Calculated properties

bare Cu(111), surface Cu atom (bonded to 9 Cu, and to C of the adsorbate; 0.1 Å above the adsorbate-free surface's top heavy atom; one of 3 alike) beside the adsorbed product of the step Pt(MeCp)Me3 → Pt(MeCp)Me2* + Me*, coverage 1.14 per nm² by RPBE ΔSCF on r2SCAN+rVV10 geometries (remark: its lab check passed, but had no case like this; the product may have lower forms) -> Cu 2p3/2 core-level binding energy (CLBE, Fermi-level reference, aligned to one measured peak) 932.65 eV, Cu 2p3/2 CLS relative to the substrate component -0.16 eV